Within HSE06 on r2SCAN geometries, a Ga atom (bonded to 4 O; 3.26 Å from the defect) at an O vacancy (charge +2; the missing O was bonded to 4 In; nearest metals In at 2.3 Å, In at 2.4 Å, In at 2.6 Å, In at 2.7 Å and Ga at 3.3 Å) in amorphous In-Ga-Zn oxide (In:Ga:Zn = 3:2:1) (remark: such values missed their lab check; a learned potential made the glass; the structure isn't a minimum in HSE06; the sign means little, as η is near 1) is found to have a gallium-71 quadrupolar coupling C_Q of 29.3 MHz.
Within r²SCAN, a Ga atom (with a share of the trapped electrons; neighbours O at 1.84, 1.84 and 1.87 Å; nearest metal Ga at 2.40 Å; 1.68 Å from the defect) at an O vacancy (charge 0; the missing O was bonded to 2 Ga and 1 Zn; nearest metals Ga at 1.6 Å, Ga at 1.7 Å, Zn at 2.6 Å, Ga at 3.0 Å and Ga at 3.3 Å) in amorphous gallium-zinc oxide (5:1 Ga:Zn) (remark: such values missed their lab check; a learned potential made the glass) is found to have a gallium-71 quadrupolar coupling C_Q of -12.2 MHz and an electric-field-gradient (EFG) asymmetry η of 0.40.
Within HSE06 on r2SCAN geometries, a Ga atom (bonded to 4 O; 3.38 Å from the defect) at an O vacancy (charge +2; the missing O was bonded to 3 Ga; nearest metals Ga at 1.4 Å, Ga at 2.2 Å, Ga at 2.4 Å, Ga at 3.4 Å and Ga at 3.5 Å) in amorphous In-Ga oxide (In:Ga = 1:5) (remark: such values missed their lab check; a learned potential made the glass; the structure isn't a minimum in HSE06; includes a lasting rearrangement of the glass) is found to have a gallium-71 quadrupolar coupling C_Q of 15.9 MHz.
Within r2SCAN with semicore states, a Ga atom (bonded to 4 O at 1.83 to 1.91 Å) (the lower in coupling of 2 such) in amorphous In-Ga oxide (In:Ga = 1:2) (defect-free, quenched sample 3) (remark: such values missed their lab check; a learned potential made the glass) is found to have a gallium-71 quadrupolar coupling C_Q of 19.7 MHz.